Calculated properties

tetragonal CaO2 (calcium peroxide) in I4/mmm by HSE12 => calculated minimum direct band gap 5.627 eV
cubic CsSrH3 in Pm-3m, +1% uniaxial strain along [001] by GW (G0W0@PBE) => calculated minimum direct band gap 4.882 eV
rhombohedral GaN (gallium nitride) in R3m, on the lattice of AlN by HSE06 => calculated minimum direct band gap 3.783 eV [observed: unstrained GaN (P63mc): band gap 3.39 eV (bulk)]
monoclinic Pb3GeO8 in P2 by HSE06 => calculated minimum direct band gap 0.726 eV
monoclinic In2BP2As in Cm by TASK => calculated minimum direct band gap 0.846 eV
monoclinic Pb5HgSe6 in C2/m by B3PW91 => calculated minimum direct band gap 1.647 eV
monoclinic ordered In0.6Al0.2Ga0.2P0.2As0.8 in C2, -4.5% biaxial strain in the (100) plane by GLLB-SC => calculated minimum direct band gap 1.011 eV
rhombohedral CaCdC2O6 in R-3 by HSE06 => calculated minimum direct band gap 6.368 eV, m_h* (harmonic average over directions) 2.008 m_e
CoTeI in P21/m by r2SCAN+rVV10 => calculated minimum direct band gap 0.782 eV
monoclinic C3BrN in P21/m, at 3 GPa by DD-r2SCANH => calculated minimum direct band gap 5.356 eV
ZnO2 in Pa-3 by HSE06 => calculated minimum direct band gap 4.534 eV
rhombohedral Na2LiWO3H3 in R3 by HSE06 => calculated minimum direct band gap 4.814 eV
monoclinic NbOI3 (niobium oxytriiodide) in C2 by HSE06+D3(BJ) => calculated minimum direct band gap 1.604 eV
InSbS in C2/m by HSE06+D3(BJ) => calculated minimum direct band gap 1.611 eV, m_h* (harmonic average over directions) 0.437 m_e
monoclinic ordered Mg0.25Cd0.75Se in P21/m by HSE06 => calculated minimum direct band gap 0.918 eV
tetragonal ordered Ga0.2Al0.8As0.4Sb0.6 in I-4m2, -1.5% biaxial strain in the (001) plane by PBEsol => calculated minimum direct band gap 0.944 eV